Simulation summary

formula & symmetry & case & functional & result \\
\hline
cubic Cs₃OI & Pm3̄m, No. 221 & cell parameters taken from Rb₃OI & SevenNet-0 (machine-learned potential) & lowest zone-centre optic mode frequency (negative when imaginary) -41.52 cm^-1 \\
BaLaS2F & P4/nmm & +0.5% biaxial strain in the (100) plane & r²SCAN & average volume per atom 26.3 A^3/atom \\
tetragonal InGaAl₂Sb₄ & P4̄m2, No. 115 & - & LDA & lowest zone-centre optic mode frequency (negative when imaginary) 41.19 cm^-1 \\
rhombohedral hafnium disulfide (HfS₂) & R3̄m, No. 166 & uniaxially strained by +1% along [0001] & SevenNet-l3i5+D3(BJ) (machine-learned potential) & average volume per atom 22.2 A^3/atom \\
trigonal InGaAlP₃ & P3m1, No. 156 & - & r²SCAN & unit cell dimension a 3.961 angstrom; c-axis lattice parameter 9.751 angstrom; density ρ 3.815 g/cc; mean nearest-neighbor separation 2.390 angstrom \\
tetragonal RhCu₂ & I4/mmm, No. 139 & - & HSE & formation enthalpy 0.08 eV/atom \\
ScMgAl & Imma & - & GGA-PBEsol & calculated band gap 0.00 eV \\
Pb3Mg2S5 & R-3m & - & HSE & calculated smallest direct gap 1.596 eV; orientationally averaged effective hole mass (harmonic average) 0.273 mₑ \\